cubic SrTiO3 (Pm-3m), +2.25% shear strain between [110] and [001] | DFT (PBEsol) | calculated energy gap 1.79 eV; vs measured: unstrained SrTiO3 (Pm-3m): band gap = 3.2 eV (298 K)
SrAuGe3 (I4mm) | WC | calculated energy gap 0.00 eV
orthorhombic Ga5 Nb2 Zn1 (Cmmm) | HISS+SOC | calculated energy gap 0.00 eV
monoclinic Ag1 Ba1 Sb1 Se3 (P2<sub>1</sub>/m) | hybrid DFT (HSE06) | calculated energy gap 1.27 eV